DFT results

HSE06 + a hydrogenic model with r2SCAN's band mass predicts that the point defect I_{S} in cubic ordered ZnSe0.25S0.75 (P-43m) (alloy with an ordered atomic arrangement) (remark: the host's gap may be too narrow; this method missed its lab check) has a transition level ε(+/0) measured from the VBM of 3.00 eV and a donor ionization energy (+/0) of 0.03 eV. HISS gives the Ge_{Si}-Pt_{Si} complex in Si (spin state with total moment 1 μB for defect charge +1 and 0 μB for defect charge 0) (remark: the spin is unsure; the pair isn't bound at some charges; this method missed its lab check) a transition level ε(+/0) measured from the VBM of 0.50 eV and a donor ionization energy (+/0) of 0.92 eV.